Computed values

K2MoCl4Br2 (C2/m) was studied in optPBE-vdW, where its DOS within ~0.4 eV of EF equals 0.412 states/eV per atom, its spin polarization near the Fermi level equals 99.69 % and its maximum local spin moment equals 1.641 μ_B.